Calculated properties

DFT (PBE) gives a neutral C vacancy in Si2GeC (space group P-4m2) (32-atom cell) a density of states within about 0.4 eV of the Fermi level of 0.271 states/eV per atom.